| Formula | Space group | System | Method | Remark | Result |
|---|---|---|---|---|---|
| MoRuCo | No. 194 | - | LAK | doubtful: the average over energy may be far from the value at the Fermi level itself, and can even change the other way | density of electronic states g(E) within roughly 0.2 eV on either side of the Fermi level 0.539 states/eV per atom |
| Pt8Cu3AgGa4 | Immm | at 10 GPa | LDA (VWN) | - | density of electronic states g(E) within roughly 0.4 eV on either side of the Fermi level 0.252 states/eV per atom |
| Y$_2$Co$_5$Sb$_2$ | No. 123 | - | HSEsol | - | theoretical bandgap 0.00 eV |
| Sc2MgGeO5 | P3m1 | - | DFT-LDA | doubtful: it includes the strain energy of another functional's geometry | enthalpy of formation -2.91 eV atom⁻¹ |
| HfZrMn3Ge4 | Fmm2 | - | BEEF-vdW | - | density of electronic states g(E) within roughly 0.2 eV on either side of the Fermi level 0.406 states/eV per atom; DOS spin polarization near E$_F$ 7.94 %; highest spin moment of any atom 2.136 Bohr magnetons |
| Hf$_3$TiO$_8$ | No. 221 | - | rev-vdW-DF2 | - | theoretical direct band gap 1.546 eV |
| tetragonal YSi$_2$ | - | - | DFT-LDA | doubtful: it includes the strain energy of another functional's geometry | enthalpy of formation -0.63 eV atom⁻¹ |
| VFeCoGa | No. 216 | +1.6% uniaxial strain along [001] | r2SCAN meta-GGA | doubtful | volume per atom 11.7 Å3/atom |